Calculated properties

1. ordered Si₀.₃Ge₀.₇ [No. 160]: SCAN (remark: doubtful) electron band mass 0.26 m0
2. PbSSeSn [No. 38], +0.8% uniaxial strain along [100]: vdW-DF-C09 (remark: doubtful) electron band mass 0.12 m0
3. Ba₂InSe₅Y [No. 36]: PBE electron band mass 0.22 m0
4. AlAs₆Ga₅ [No. 8]: PBEsol (remark: doubtful: the gap is so narrow that the bands may be inverted) electron band mass 0.02 m0
5. ordered Mg₀.₅Zn₀.₅Se [No. 8]: r2SCAN electron band mass 0.18 m0
6. HfSnS3Se [P3m1], +2.4% uniaxial strain along [1-100]: PBE electron band mass 0.47 m0
7. Al₂As₃Ga [No. 156]: PBEsol electron band mass 0.08 m0
8. monoclinic HfO₂, -3% uniaxial strain along [001]: PBEsol electron band mass 1.32 m0